Simulation summary

| Formula | Symmetry | System | Method | Result | expt. |
|---|---|---|---|---|---|
| V₂CN | P4/mmm, #123 | substitutional B impurity at the C site, x_B = 25% | r²SCAN | cell parameter a 2.922 angstrom; length of lattice vector c 4.154 angstrom; average bond length at the dopant site (6 nearest neighbors) 2.128 angstrom; atomic volume change ΔΩ/Ω_0 1.025 % | - |
| La₂GeI₂ | C2/m, #12 | - | PBE+D3(BJ) | cell parameter a 7.668 angstrom; b-axis lattice constant 4.449 angstrom; length of lattice vector c 11.00 angstrom; ρ_calc 5.493 g/cm^3; ⟨d_NN⟩ 3.149 angstrom; mean nearest-neighbour (NN) distance of lanthanum for a coordination number of 6 3.172 angstrom | - |
| HfTiVN₃ | Imm2, #44 | - | GGA-PBE | cell parameter a 3.060 angstrom; b-axis lattice constant 4.351 angstrom; length of lattice vector c 9.178 angstrom; ρ_calc 8.679 g/cm^3; ⟨d_NN⟩ 2.125 angstrom; separation of the closest pair of atoms 2.097 angstrom | - |
| WMoGeSi₃ | P4mm, #99 | substitutional Re impurity at the Mo site, 1 of 4 replaced | r²SCAN | cell parameter a 3.234 angstrom; length of lattice vector c 7.898 angstrom; average bond length at the dopant site (10 nearest neighbors) 2.627 angstrom; atomic volume change ΔΩ/Ω_0 -0.357 % | - |
| tungstenite (tungsten disulfide) | P6₃/mmc, #194 | - | r2SCAN+D3(BJ) | cell parameter a 3.169 angstrom; length of lattice vector c 12.39 angstrom | a = 3.154 Å (2H) |
| Cd₂Hg₂SeTe₃ | P3m1, #156 | - | GGA-PBEsol | cell parameter a 4.536 angstrom; length of lattice vector c 14.87 angstrom; ρ_calc 6.818 g/cm^3; ⟨d_NN⟩ 2.755 angstrom; separation of the closest pair of atoms 2.658 angstrom | - |
| ordered GaAs₀.₅Sb₀.₅ | R3m, #160 | substitutional Si impurity at the Ga site (next to 3 As and 1 Sb), x_Si = 6.25% | GGA-PBEsol | cell parameter a 4.183 angstrom; length of lattice vector c 40.65 angstrom; average bond length at the dopant site (4 nearest neighbors) 2.519 angstrom; atomic volume change ΔΩ/Ω_0 0.258 % | - |
| ε-FeSi | P213 | - | r²SCAN | cell parameter a 4.405 angstrom; ρ_calc 6.524 g/cm^3; ⟨d_NN⟩ 2.257 angstrom; separation of the closest pair of atoms 2.257 angstrom | a = 4.49 Å (B20, powder, mechanically alloyed, formed alongside B2 Fe(Al,Si)), density = 6.1 g/cm³ |
| InGa3S4 | P3m1 | - | PBE+D3(BJ) | cell parameter a 3.656 angstrom; length of lattice vector c 15.68 angstrom | - |
| 4H hexagonal silver | - | Pt on a lattice site (site 1 of 2), x_Pt = 6.25% | GGA-PBE | cell parameter a 2.930 angstrom; length of lattice vector c 9.493 angstrom; average bond length at the dopant site (12 nearest neighbors) 2.911 angstrom; atomic volume change ΔΩ/Ω_0 -1.097 % | - |
| Ga₃N₂P | P3m1, #156 | substitutional Ge impurity at the Ga site (site 3 of 6), 1 of 18 replaced | r²SCAN | cell parameter a 3.408 angstrom; length of lattice vector c 16.91 angstrom; d_avg (doped site to nearest atom) 1.912 angstrom; atomic volume change ΔΩ/Ω_0 0.693 % | - |
| Y₂LuScO₆ | P3m1, #156 | substitutional Mg impurity at the Y site (site 2 of 2), 1 of 8 replaced | GGA-PBE | cell parameter a 3.575 angstrom; length of lattice vector c 11.61 angstrom; average bond length at the dopant site (7 nearest neighbors) 2.446 angstrom; atomic volume change ΔΩ/Ω_0 -0.202 % | - |
| Zr₃Co₂Ni₂Si₅ | Pmm2, #25 | - | GGA-PBE | cell parameter a 4.016 angstrom; b-axis lattice constant 4.027 angstrom; length of lattice vector c 11.68 angstrom | - |
| InGaNAs | R3m, #160 | - | GGA-PBE | cell parameter a 3.807 angstrom; length of lattice vector c 18.77 angstrom | - |
| HgTe | P3221 | Cl substituting for Te, under +2.25% of biaxial strain in the (0001) plane, 1 in 12 | GGA-PBEsol | cell parameter a 4.613 angstrom; length of lattice vector c 10.04 angstrom; average bond length at the dopant site (2 nearest neighbors) 2.664 angstrom; atomic volume change ΔΩ/Ω_0 0.602 % | - |
| Sb2Te2Se | - | sheet | GGA-PBE | cell parameter a 4.228 angstrom; b-axis lattice constant 7.334 angstrom; ⟨d_NN⟩ 2.971 angstrom; thickness between the outermost atoms 7.281 angstrom; mean nearest-neighbour (NN) distance of antimony for a coordination number of 6 3.053 angstrom | - |